Simulation summary

[r2SCAN] monoclinic HfO2 [#14], Nb–C defect pair (Nb_Hf–C_O), most stable geometry for each charge state (remark: not checked against measurements): lowest eigenvalue of the elastic dipole tensor in charge state -1, with the Fermi level at the VBM (positive for lattice expansion) = 0.0 eV, middle eigenvalue of the elastic dipole tensor, charge state -1, EF at the valence band maximum (positive for lattice expansion) = 2.5 eV, maximum principal elastic dipole, charge -1, EF − E_VBM = 0 (positive for expansion) = 6.2 eV
[rev-vdW-DF2] bare W(110) surface, ordered monolayer of the sulfonic acid C18H38O3S (R-SO3H → RSO3* + ½ H2, R = octadecyl), grafting density 4.72 molecules/nm², 1 per simulation cell (remark: not checked against measurements): energy of reaction per attached molecule starting from the unfunctionalised substrate and the gas (negative if downhill) = -3.98 eV, areal reaction energy ΔE/A (uncoated surface and gas as reference, ΔE < 0 favorable) = -18.8 eV/nm², WF of the uncoated surface = 5.07 eV
[r²SCAN+rVV10] fluorinated anatase TiO2(001), with 4.7 terminal F per nm², after adsorbing 6.2 HF per nm², 1.28 nm² cell (remark: a rebuilt layer, which a real surface needn't reach): VBM of the upper half of the slab vs. vacuum = -8.16 eV, CBM of the slab's upper half vs. vacuum = -5.59 eV
[r²SCAN on HSE06 geometries] monoclinic ZrO2 [#14], vanadium replacing Zr, charge 0, spin 1/2, about C1 symmetry, nucleus: O with 3 Zr at 2.14 to 2.34 Å and 1 V at 2.23 Å, 2.23 Å from the atom with the most spin (remark: in a test radical the isotropic part was over 25% off the all-electron value): ¹⁷O isotropic hyperfine coupling constant = 0.56 MHz, ¹⁷O anisotropic hfi parameter (A∥ − a)/2 = -1.90 MHz
[r2SCAN] ordered Hf0.5Zr0.5O2 [#2], interstitial Au atom, atomically ordered alloy: Bader charge of the Au atom in charge state +3 = 1.04 e, Bader charge of the Au atom in charge state +1 = 0.32 e, Bader charge of the Au atom in charge state -1 = -0.51 e
[ωB97M-V//ωB97X-D3(BJ)] gaseous B(NH2)(NHtBu)2, name: aminobis(tert-butylamino)borane: cation relaxation energy (E_relaxed − E_neutral geometry) = -0.25 eV
[HSE06] vacancy on the P site near the interface of HfO2 and In-terminated InP (001), 4.9 Å into the InP from interface 2, the lower cation-terminated (001) face of InP against HfO2, at a site bonded to 4 In (remark: one site in one model): total spin magnetisation in charge state -2 = 1 Bohr magnetons, R_min(In-In) across the vacancy (charge -2) = 3.08 Å, highest Hirshfeld atomic spin density, on In, q = -2 = 0.19 Bohr magnetons
[optB88-vdW//rev-vdW-DF2] the reaction HfHCpN* → HfH(Cp)* + N* on Hf/N-terminated HfN(100) (remark: the same calculation in rev-vdW-DF2 missed its lab check): activation energy from the adsorbed reactant = 2.76 eV